Relaxed structures from a DFT study of an ordered monolayer of the phosphonic acid C6H7O3P (R-PO(OH)2 → RPO3* + H2, R = phenyl) on bare Ta(110)

They can include metastable forms, forms that only their symmetry keeps from distorting, and reference structures, such as a clean host or a free molecule. Many lattices were held, and may come from another functional. Learned potentials proposed many of the starting structures, and made any amorphous part.

A slab (12 C, 10 H, 6 O, 2 P and 20 Ta atoms), relaxed in rev-vdW-DF2 with the first 10 atoms held:
50
Lattice="-6.6556 2.6893 0 -0.9508 -5.3786 0 0 0 36" pbc="T T F"
Ta -2.852 -4.034 1
Ta -6.656 -1.345 1
Ta -3.803 -1.345 1
Ta -0.951 -1.345 1
Ta -4.754 1.345 1
Ta -4.754 -2.689 3.329
Ta -1.902 -2.689 3.329
Ta -5.705 0 3.329
Ta -2.852 0 3.329
Ta 0 0 3.329
Ta -2.852 -4.015 5.627
Ta -6.64 -1.327 5.612
Ta -3.801 -1.357 5.672
Ta -0.969 -1.347 5.652
Ta -4.764 1.324 5.679
Ta -0.983 -5.281 7.832
Ta -2.796 -0.007 7.881
Ta -4.817 -2.73 8.038
Ta -1.869 -2.685 8.051
Ta -5.702 -0.112 8.068
O -5.156 1.499 9.478
O -3.29 -2.821 9.676
O -0.648 -2.276 9.824
O -5.219 -1.337 9.932
O -1.308 -5.053 10.044
O -2.931 -0.288 10.045
P -3.751 -1.514 10.43
P -6.488 1.625 10.362
H -3.127 -3.988 11.745
C -6.276 1.42 12.112
H -0.73 -3.111 12.181
C -3.585 -1.911 12.166
H -6.137 -2.111 12.328
C -3.265 -3.233 12.526
C -6.576 -2.96 12.849
C -6.865 0.333 12.77
H -3.99 0.093 12.881
C -3.738 -0.932 13.158
C -3.097 -3.557 13.872
H -2.816 -4.576 14.146
C -6.498 -3.061 14.236
C -6.796 0.253 14.159
C -3.569 -1.27 14.501
H -0.612 -3.272 14.672
H -5.967 -2.298 14.803
C -3.25 -2.581 14.858
C -6.136 1.237 14.894
H -3.691 -0.501 15.268
H -3.109 -2.841 15.912
H -6.082 1.164 15.984

A slab (12 C, 10 H, 6 O, 2 P and 20 Ta atoms), relaxed in rev-vdW-DF2 with the first 10 atoms held:
50
Lattice="-6.6556 2.6893 0 -0.9508 -5.3786 0 0 0 36" pbc="T T F"
Ta -2.852 -4.034 1
Ta -6.656 -1.345 1
Ta -3.803 -1.345 1
Ta -0.951 -1.345 1
Ta -4.754 1.345 1
Ta -4.754 -2.689 3.329
Ta -1.902 -2.689 3.329
Ta -5.705 0 3.329
Ta -2.852 0 3.329
Ta 0 0 3.329
Ta -2.859 -4.025 5.642
Ta -0.975 -1.352 5.626
Ta -6.62 -1.315 5.612
Ta -3.797 -1.361 5.683
Ta -4.769 1.334 5.691
Ta -1.028 -5.245 7.739
Ta -1.867 -2.659 8.034
Ta -2.799 -0.032 7.951
Ta -4.82 -2.776 8.078
Ta -5.631 -0.107 8.089
O -3.223 -2.906 9.698
O -0.513 -2.288 9.705
O -4.909 1.344 9.705
O -1.13 -5.111 9.937
O -5.143 -1.394 9.901
O -2.809 -0.41 10.113
P -6.336 1.576 10.335
P -3.696 -1.604 10.451
H -3.2 -4.098 11.783
H -0.803 -3.162 12.024
C -6.351 1.373 12.103
C -3.658 -2.019 12.19
H -6.218 -2.176 12.473
C -3.375 -3.346 12.559
C -6.994 0.27 12.676
C -6.711 -3.036 12.924
H -4.116 -0.021 12.888
C -3.881 -1.048 13.175
C -3.298 -3.678 13.91
C -7.029 0.14 14.063
H -2.092 0.677 14.196
C -5.799 2.2 14.31
H -0.874 -3.405 14.507
C -3.803 -1.395 14.524
C -3.509 -2.709 14.892
H -6.27 -2.433 14.943
C -6.434 1.097 14.882
H -3.978 -0.632 15.287
H -3.436 -2.977 15.95
H -6.466 0.985 15.969

A slab (12 C, 10 H, 6 O, 2 P and 24 Ta atoms), relaxed in rev-vdW-DF2 with the first 12 atoms held:
54
Lattice="-4.754 5.3786 0 -3.8032 -5.3786 0 0 0 36" pbc="T T F"
Ta -2.852 -4.034 1
Ta -6.656 -1.345 1
Ta -3.803 -1.345 1
Ta -0.951 -1.345 1
Ta -4.754 1.345 1
Ta -1.902 1.345 1
Ta -4.754 -2.689 3.329
Ta -1.902 -2.689 3.329
Ta -5.705 0 3.329
Ta -2.852 0 3.329
Ta 0 0 3.329
Ta -3.803 2.689 3.329
Ta -3.8 -1.351 5.587
Ta -6.656 -1.344 5.589
Ta -0.955 -1.339 5.585
Ta -7.603 1.336 5.693
Ta -4.754 1.344 5.664
Ta -1.906 1.353 5.693
Ta -1.841 -2.589 8.015
Ta -5.721 -0.118 8.012
Ta -2.917 -0.099 8.016
Ta -3.788 2.806 8.009
Ta -4.673 -2.589 8.06
Ta -0.084 -0.102 8.052
O -2.124 -2.991 10.005
O -2.64 0.306 10.003
O -5.047 -2.895 10.073
O -5.753 0.12 10.069
O -8.264 0.205 10.057
O -3.762 2.569 10.063
P -6.986 0.936 10.548
P -2.528 1.757 10.55
H -4.016 0.053 12.287
C -7.021 1.057 12.329
C -2.522 1.618 12.329
H -6.32 3.104 12.331
H -4.819 -2.243 12.646
H -3.948 4.416 12.609
C -3.381 0.679 12.922
C -6.615 2.25 12.948
C -5.497 -2.956 13.123
C -7.424 -0.042 13.101
C -3.417 0.558 14.31
C -6.606 2.335 14.34
C -5.536 -3.089 14.511
C -7.408 0.051 14.493
H -1.543 -2.112 14.822
H -4.098 -0.16 14.773
H -4.882 -2.474 15.133
H -7.715 -0.807 15.096
C -6.997 1.236 15.111
C -2.594 1.363 15.104
H -6.987 1.304 16.202
H -2.622 1.264 16.192

A slab (12 C, 10 H, 6 O, 2 P and 24 Ta atoms), relaxed in rev-vdW-DF2 with the first 12 atoms held:
54
Lattice="5.7048 8.0679 0 -3.8032 2.6893 0 0 0 36" pbc="T T F"
Ta -1.902 1.345 1
Ta 0.951 1.345 1
Ta 0 4.034 1
Ta 2.852 4.034 1
Ta 1.902 6.723 1
Ta 4.754 6.723 1
Ta 0 0 3.329
Ta -0.951 2.689 3.329
Ta 1.902 2.689 3.329
Ta 0.951 5.379 3.329
Ta 3.803 5.379 3.329
Ta 2.852 8.068 3.329
Ta -1.897 1.341 5.646
Ta 0.94 1.33 5.613
Ta 0.01 4.05 5.613
Ta -0.946 6.72 5.646
Ta 1.891 6.709 5.615
Ta 4.764 6.739 5.614
Ta -0.939 2.733 8.007
Ta 1.864 2.664 8.009
Ta 3.817 5.422 8.01
Ta 2.817 8.042 8.011
Ta -3.791 2.682 8.057
Ta 0.962 5.369 8.058
O -1.197 2.439 10.04
O 2.055 3.004 10.042
O 3.565 5.125 10.037
O 3.015 8.374 10.04
O 0.774 5.515 10.093
O 5.52 8.19 10.093
P -1.388 0.987 10.56
P -0.444 6.36 10.559
C -1.437 1.031 12.342
C -0.497 6.398 12.342
H -1.623 3.183 12.457
H 1.214 3.174 12.469
H 1.597 6.944 12.499
H 4.445 6.943 12.512
C -1.553 2.25 13.024
C 2.12 3.42 13.03
C 0.674 6.726 13.045
C 4.347 7.89 13.053
C -1.586 2.258 14.42
C 2.109 3.454 14.426
C 0.652 6.758 14.439
C 4.312 7.908 14.447
H -1.683 3.209 14.951
H 1.182 3.235 14.962
H 1.567 7.002 14.985
H 4.385 6.968 14.999
C -0.53 6.466 15.128
C 4.2 9.125 15.129
H -0.541 6.488 16.221
H 4.177 9.135 16.222

A slab (12 C, 10 H, 6 O, 2 P and 24 Ta atoms), relaxed in rev-vdW-DF2 with the first 12 atoms held:
54
Lattice="0 8.0679 0 -5.7048 0 0 0 0 36" pbc="T T F"
Ta -4.754 1.345 1
Ta -1.902 1.345 1
Ta -2.852 4.034 1
Ta 0 4.034 1
Ta -3.803 6.723 1
Ta -0.951 6.723 1
Ta -2.852 0 3.329
Ta 0 0 3.329
Ta -3.803 2.689 3.329
Ta -0.951 2.689 3.329
Ta -4.754 5.379 3.329
Ta -1.902 5.379 3.329
Ta -1.912 1.343 5.621
Ta -5.7 4.032 5.613
Ta -2.857 4.036 5.614
Ta -0.94 6.726 5.617
Ta -4.762 1.341 5.666
Ta -3.796 6.725 5.667
Ta -3.796 2.702 8.048
Ta -0.995 2.713 7.988
Ta -1.854 5.36 7.98
Ta -2.825 0.021 8.071
Ta -4.766 5.363 8.053
Ta -0.032 8.041 8.067
O -0.92 2.671 10.041
O -1.937 5.382 10.035
O -5.639 0.353 10.089
O -4.088 2.422 10.075
O -4.474 5.653 10.076
O -2.932 7.707 10.094
P -5.438 1.823 10.569
P -3.113 6.232 10.572
H -1.677 0.83 12.426
C -5.482 1.878 12.352
H -1.157 5.101 12.357
C -3.051 6.149 12.355
H -3.616 2.953 12.56
H -4.95 7.153 12.641
C -0.888 1.32 13.007
C -1.951 5.533 12.973
C -4.473 2.518 13.083
C -4.087 6.693 13.129
C -0.979 1.395 14.397
C -1.888 5.473 14.366
C -4.575 2.595 14.474
C -4.012 6.636 14.521
H -1.034 4.987 14.845
H -1.84 0.956 14.905
H -3.791 3.1 15.043
C -5.675 2.033 15.128
C -2.913 6.029 15.138
H -4.816 7.068 15.121
H -0.045 2.095 16.217
H -2.859 5.985 16.229

A slab (12 C, 10 H, 6 O, 2 P and 28 Ta atoms), relaxed in rev-vdW-DF2 with the first 14 atoms held:
58
Lattice="-9.5081 2.6893 0 -0.9508 -5.3786 0 0 0 36" pbc="T T F"
Ta -2.852 -4.034 1
Ta -9.508 -1.345 1
Ta -6.656 -1.345 1
Ta -3.803 -1.345 1
Ta -0.951 -1.345 1
Ta -7.606 1.345 1
Ta -4.754 1.345 1
Ta -7.606 -2.689 3.329
Ta -4.754 -2.689 3.329
Ta -1.902 -2.689 3.329
Ta -8.557 0 3.329
Ta -5.705 0 3.329
Ta -2.852 0 3.329
Ta 0 0 3.329
Ta -3.793 -1.371 5.598
Ta -0.938 -1.35 5.64
Ta -9.518 -1.341 5.639
Ta -6.662 -1.319 5.595
Ta -2.849 -4.056 5.701
Ta -4.753 1.344 5.689
Ta -7.608 1.364 5.701
Ta -7.476 -2.567 7.926
Ta -4.674 -2.636 7.936
Ta -5.779 -0.059 7.933
Ta -2.977 -0.125 7.931
Ta -9.502 2.688 7.948
Ta -1.845 -2.662 7.987
Ta -8.612 -0.034 7.993
O -4.325 -3.981 9.64
O -8.999 -2.554 9.619
O -1.444 -0.138 9.626
O -6.132 1.295 9.627
O -2.011 -3.036 10.134
O -8.461 0.353 10.149
P -2.938 -4.228 10.35
P -7.514 1.529 10.351
H -6.749 -1.898 11.531
H -1.403 -1.235 11.876
C -3.198 -4.628 12.066
C -7.221 1.927 12.057
C -7.266 -2.416 12.348
H -4.134 -2.725 12.52
C -1.854 -0.505 12.555
H -8.598 0.46 12.847
C -3.821 -3.697 12.911
C -7.898 1.264 13.09
C -7.04 -2.052 13.673
H -6.339 -1.245 13.901
C -2.071 -0.814 13.899
C -4.043 -4.021 14.248
H -1.77 -1.791 14.284
C -7.663 1.636 14.414
C -7.712 -2.716 14.705
C -2.69 0.113 14.742
H -4.538 -3.303 14.905
H -8.189 1.122 15.222
H -7.532 -2.429 15.744
H -2.867 -0.137 15.791

A slab (12 C, 10 H, 6 O, 2 P and 28 Ta atoms), relaxed in rev-vdW-DF2 with the first 14 atoms held:
58
Lattice="-9.5081 2.6893 0 -0.9508 -5.3786 0 0 0 36" pbc="T T F"
Ta -2.852 -4.034 1
Ta -9.508 -1.345 1
Ta -6.656 -1.345 1
Ta -3.803 -1.345 1
Ta -0.951 -1.345 1
Ta -7.606 1.345 1
Ta -4.754 1.345 1
Ta -7.606 -2.689 3.329
Ta -4.754 -2.689 3.329
Ta -1.902 -2.689 3.329
Ta -8.557 0 3.329
Ta -5.705 0 3.329
Ta -2.852 0 3.329
Ta 0 0 3.329
Ta -9.535 -1.356 5.645
Ta -0.959 -1.358 5.602
Ta -6.639 -1.318 5.592
Ta -3.785 -1.348 5.623
Ta -5.679 -4.03 5.686
Ta -2.867 -4.034 5.68
Ta -7.599 1.36 5.704
Ta -0.045 -0.053 7.847
Ta -7.482 -2.54 7.911
Ta -5.694 -0.036 7.895
Ta -1.871 -2.65 8.032
Ta -8.629 -0.035 7.972
Ta -4.667 -2.576 8.109
Ta -2.875 -0.08 8.104
O -9.082 -2.633 9.556
O -6.136 1.306 9.595
O -1.965 -3.133 10.052
O -2.621 0.237 10.149
O -8.4 0.253 10.091
O -4.498 -2.783 10.17
P -7.534 1.492 10.307
P -3.311 -3.68 10.611
H -9.186 -1.55 11.891
C -7.351 1.855 12.034
C -3.163 -3.644 12.395
H -1.723 -2.03 12.36
H -6.446 -0.075 12.453
C -8.76 -2.305 12.557
H -3.617 0.123 12.721
C -6.794 0.875 12.872
C -2.311 -2.701 12.992
C -3.917 -4.515 13.193
C -8.663 -2.078 13.931
C -6.698 1.119 14.24
H -9.025 -1.135 14.347
C -2.218 -2.634 14.382
C -3.818 -4.441 14.583
C -8.11 -3.05 14.768
H -1.555 -1.897 14.844
H -6.266 0.359 14.896
C -2.971 -3.503 15.178
H -3.449 0.252 15.205
H -8.037 -2.865 15.843
H -2.893 -3.451 16.266

A slab (12 C, 10 H, 6 O, 2 P and 28 Ta atoms), relaxed in rev-vdW-DF2 with the first 14 atoms held:
58
Lattice="-9.5081 2.6893 0 -0.9508 -5.3786 0 0 0 36" pbc="T T F"
Ta -2.852 -4.034 1
Ta -9.508 -1.345 1
Ta -6.656 -1.345 1
Ta -3.803 -1.345 1
Ta -0.951 -1.345 1
Ta -7.606 1.345 1
Ta -4.754 1.345 1
Ta -7.606 -2.689 3.329
Ta -4.754 -2.689 3.329
Ta -1.902 -2.689 3.329
Ta -8.557 0 3.329
Ta -5.705 0 3.329
Ta -2.852 0 3.329
Ta 0 0 3.329
Ta -5.697 -4.03 5.615
Ta -2.86 -4.036 5.617
Ta -9.512 -1.353 5.609
Ta -7.603 1.352 5.609
Ta -6.626 -1.339 5.679
Ta -3.803 -1.344 5.689
Ta -0.981 -1.35 5.679
Ta -8.559 0 7.693
Ta -4.773 -2.782 8.07
Ta -1.928 -2.806 8.067
Ta -10.428 -2.673 8.061
Ta -7.641 -2.705 8.057
Ta -5.676 0.118 8.061
Ta -2.833 0.095 8.069
O -4.901 -2.515 10.121
O -1.644 -2.477 10.087
O -7.445 -2.312 10.063
O -0.166 -0.393 10.06
O -5.96 -0.217 10.073
O -2.706 -0.16 10.126
P -6.124 -1.678 10.589
P -1.498 -1.013 10.591
H -7.861 -3.067 12.449
C -6.234 -1.641 12.37
C -1.393 -1.008 12.372
H -3.191 -4.401 12.55
H -10.003 -0.289 12.476
H -4.638 -0.192 12.575
C -7.186 -2.433 13.031
C -0.81 -2.095 13.04
C -5.366 -0.815 13.101
C -1.8 0.13 13.085
C -7.265 -2.396 14.424
C -0.64 -2.042 14.425
C -5.449 -0.788 14.492
C -1.634 0.171 14.469
H -8.008 -3.012 14.938
H -9.69 -0.199 14.944
H -2.9 -4.322 15.026
C -1.055 -0.913 15.138
H -4.776 -0.144 15.062
C -6.398 -1.576 15.152
H -6.462 -1.546 16.243
H -0.926 -0.876 16.222
